## monoclinic Zn2GaAl in C2/m, monoclinic, -2.4% equibiaxial strain in (001)
DFT-HSE06 results
mean in-plane stress (negative in compression): -0.436 GPa

## ZrTiTe6 in P-1
DFT (LDA) results
theoretical E_g: 0.00 eV